DFT results

Q: What does Boltzmann equation in PET-MAD, on a structure that the potential relaxed and DFT didn't give for monoclinic B2O3 (boron trioxide) (space group C2, monoclinic) (temperature: 300)?
A: The proportion of lattice thermal conductivity due to interband phonon tunnelling at room temperature (Boltzmann transport, machine-learned interatomic potential) is 22 %, the fraction of the scattering of heat-carrying phonons arising from four-phonon (4ph) processes at room temperature in a Boltzmann transport calculation with a machine learning interatomic potential (MLIP) is 10 % and the Λ50 at room temperature (phonon BTE, MLIP) is 4.7 nm.